| Compound | Symmetry | Theory | Remark | Result |
|---|---|---|---|---|
| monoclinic Al2CaC2 | P2/m | DFT-LDA | - | density of states within about 0.2 eV of the Fermi level 0.270 states/eV per atom |
| rhombohedral ZrZnO3 | R3c | rigid-ion Morse (force field) | without LO-TO splitting | highest zone-center phonon 866 cm-1 |